RPBE ΔSCF on r2SCAN+rVV10 geometries run on clean (0001) surface of ruthenium, C atom (in C10H9Ru; bonded to 2 C and Ru, and to 3 Ru of the surface) of the adsorbed product of the step RuCp2 → C10H9Ru* + H* (RuCp2 dissociates at a C-H bond of a ring), adsorbed at a surface density of 0.99 × 10¹⁴ per cm² (remark: not checked against measurements; the product may have lower forms) finished: C 1s core-electron binding energy shift (ΔCEBE) from C attached to H, 2 C and Ru in an isolated RuCp2 molecule after adding the work function of the surface without adsorbate = -0.49 eV
r2SCAN ΔSCF on r2SCAN+rVV10 geometries run on bare α-Al2O3(0001), C atom (bonded to 3 H and C) of intact adsorbed EtSH, coverage 0.73 per nm² (remark: not checked against measurements) finished: C 1s ΔBE vs. C bonded to 3 H and C in EtSH gas = -0.34 eV, initial-state part of the C 1s shift (relative to C bonded to 3 H and C in gaseous EtSH) = 0.59 eV, final-state (screening) part of the C 1s shift (relative to C bonded to 3 H and C in gaseous EtSH) = -0.93 eV
RPBE ΔSCF on r2SCAN+rVV10 geometries run on bare W(110), C atom (in C8H8O2Ru; bonded to O and Ru, and to 3 W of the surface; one of 2 alike) of reacted tricarbonyl(1,3-cyclohexadiene)ruthenium (split into C8H8O2Ru (on W) and CO (on W)), coverage 0.88 per nm² (remark: not checked against measurements; other products may be lower) finished: core-level C 1s binding-energy shift (relative to C bonded to O and Ru in gaseous Ru(chd)(CO)3, after adding the adsorbate-free surface's work function) = -3.45 eV
PBEsol ΔSCF on r2SCAN+rVV10 geometries run on bare Mo(110), C atom (bonded to H, N and C) of intact adsorbed pyridine, coverage 0.89 per nm² (remark: not checked against measurements) finished: core-level C 1s binding-energy shift (relative to C bonded to H, N and C in gaseous pyridine, after adding the adsorbate-free surface's work function) = -1.43 eV